r2SCAN gives FeCo2Ir2 [No. 194] a ΔE vs. competing phases of 75 meV atom⁻¹, a cohesive energy of 5.69 eV per atom and a density of states at the Fermi level of 0.61 per eV per atom. r2SCAN+rVV10 predicts that Rb3ScV2O8 [No. 164] has a cell volume per atom of 16.1 Å^3/atom.